First-principles data

| Compound | Space group | System | Method | DOS near EF (about ±0.2 eV) [states/eV per atom] |
|---|---|---|---|---|
| CoPtGeSi | Pm, #6 | fixed PtPdGeSi cell | DFT-PBEsol | 0.359 |